First-principles data

ordered Sr0.5Ca0.5O in P4/mmm, No. 123 (under 2 GPa pressure) was studied in PET-OMAD-S (machine-learned potential) (remark: without LO-TO splitting), where its top optical phonon equals 375 cm⁻¹. KGaH in R-3m, No. 166 was studied in MACE-MPA-0 (machine-learned potential), where its bulk modulus equals 20 GPa. RbKZrF6 in P312, No. 149 was studied in r2SCAN (remark: without LO-TO splitting), where its top optical phonon equals 567 cm⁻¹. Mg3Cu3S4Te2 in P3m1, No. 156 (under 2 GPa pressure) was studied in PET-OMat-S (machine-learned potential) (remark: without LO-TO splitting), where its top optical phonon equals 403 cm⁻¹. Sc2AgGa3 in P3m1, No. 156 (with the lattice vectors of Sc2CuGa3) was studied in r2SCAN, where its lowest optical phonon at the zone centre (negative if imaginary) equals 117.3 cm⁻¹. CaPdRhP2 in I-4m2, No. 119 (with the lattice vectors of CaPdNiP2) was studied in PBEsol, where its density of states within about 0.2 eV of the Fermi level equals 0.477 states/eV per atom, its Drude plasma energy (mean over directions) equals 3.966 eV, its Drude plasma energy (in the basal plane) equals 3.017 eV, its Drude plasma energy (along c) equals 5.383 eV, its resistivity times mean free path, ρλ (mean over directions) equals 17.42 10⁻¹⁶ Ω m² and its resistivity times mean free path, ρλ (in the basal plane) equals 26.73 10⁻¹⁶ Ω m². Ba2LaAuO6 in Fm-3m, No. 225 was studied in PBEsol, where its volume equals 15.6 Å³ per atom. Within PBEsol, In5NP4 in R3m, No. 160 is found to have a lowest optical phonon at the zone centre (negative if imaginary) of 36.29 cm⁻¹. YZrZn2 in Amm2, No. 38 was studied in PBEsol, where its density of states within about 0.2 eV of the Fermi level equals 1.198 states/eV per atom, its mean Fermi velocity equals 2.232 10⁵ m/s, its Drude plasma energy (mean over directions) equals 3.347 eV and its resistivity times mean free path, ρλ (mean over directions) equals 12.33 10⁻¹⁶ Ω m². Within PET-OMAD-S (machine-learned potential), Mg3Cu2Tl in P4/mmm, No. 123 (remark: without LO-TO splitting) is found to have a top optical phonon of 271 cm⁻¹. Within LDA, CuSc2O in R3m, No. 160 (-1.5% (0001) biaxial strain) is found to have a volume of 13.4 Å³ per atom. Within MACE-MPA-0 (machine-learned potential), Li2MgHgF6 in R3, No. 146 (+1% strain applied along the [0001] axis) is found to have a volume of 12.0 Å³ per atom. Within r²SCAN+D3(BJ), KNa3Cu2As2 in Pm, No. 6 is found to have a mean electron mass of 0.25 electron masses. Within PET-MAD-S 1.6+D3(BJ) (machine-learned potential), Cs2Rb2AuIBr2 in Cmmm is found to have a volume of 46.0 Å³ per atom. Within r2SCAN, Cu10InSn in C2/m (-2.4% biaxial strain in the (010) plane) (remark: doubtful) is found to have a density of states within about 0.4 eV of the Fermi level of 0.262 states/eV per atom. Within SevenNet-0 (machine-learned potential), Rh5Zn in P4/mmm (+1.6% biaxial strain in the (001) plane) (remark: without LO-TO splitting) is found to have a top optical phonon of 196 cm⁻¹. MoRu2Co in P4/mmm, No. 123 was studied in PET-OMat-S (machine-learned potential), where its lowest optical phonon at the zone centre (negative if imaginary) equals 119.3 cm⁻¹. LuAgO in P4/nmm, No. 129 was studied in LDA, where its theoretical band gap equals 0.00 eV. Ba2LaTaSe6 in R-3, No. 148 was studied in MACE-MPA-0+D3(BJ) (machine-learned potential), where its elastic constant C44 equals 11.34 GPa, its Poisson's ratio (Hill average) equals 0.416, its longitudinal speed of sound in a polycrystal equals 3.403 km/s, its transverse speed of sound in a polycrystal equals 1.292 km/s and its elastic Debye temperature equals 140.4 K. Ba2CaB2Se4O2 in P-1 was studied in PBEsol, where its shear modulus (Hill average) equals 18.73 GPa, its Young's modulus (Hill average) equals 47.33 GPa, its Poisson's ratio (Hill average) equals 0.264, its longitudinal speed of sound in a polycrystal equals 3.584 km/s and its transverse speed of sound in a polycrystal equals 2.030 km/s. Within r2SCAN, Mg2BiSbO6 in R-3, No. 148 is found to have a volume of 12.6 Å³ per atom. Ti4CN3 in I4/mmm (on the lattice of Zr4CN3) was studied in r2SCAN, where its density of states within about 0.2 eV of the Fermi level equals 0.403 states/eV per atom. RbKCl2F2 in Cmcm, No. 63 was studied in WC (remark: doubtful: it includes the strain energy of another functional's geometry), where its energy of mixing from RbClF and KClF in the I4/mmm structure equals 4.825 meV/atom. Hf2Ti2O in P-3m1 was studied in MACE-MPA-0 (machine-learned potential), where its lowest optical phonon at the zone centre (negative if imaginary) equals 60.33 cm⁻¹. Within HSE06, Ba2NiAuAs2 in P-6m2, No. 187 (remark: doubtful: it includes the strain energy of another functional's geometry) is found to have an energy of formation of -0.89 eV per atom. ordered InAs0.2Sb0.8 in R3m, No. 160 was studied in HSE06 (remark: doubtful: it includes the strain energy of another functional's geometry), where its energy of formation equals -0.24 eV per atom. KSeO2Br in P21/m, No. 11 was studied in PBEsol (remark: without LO-TO splitting), where its top optical phonon equals 874 cm⁻¹. Within SCAN, ScRhCd4 in F-43m (remark: doubtful: it includes the strain energy of another functional's geometry) is found to have an energy of formation of -0.16 eV per atom. Within LDA, BaMg2Ag2 in I4/mmm, No. 139 is found to have a volume of 24.2 Å³ per atom. Within PBEsol, Pd3Cu in P4/mmm, No. 123 is found to have a volume of 13.8 Å³ per atom. Li2MnSnSe4 in I-4 (+1.5% biaxial strain in the (001) plane) was studied in BLYP, where its net moment equals 0.00 μB per atom. Within PBEsol, Sr2LaTaO6 in C2/m, No. 12 is found to have a mean electron mass of 0.76 electron masses.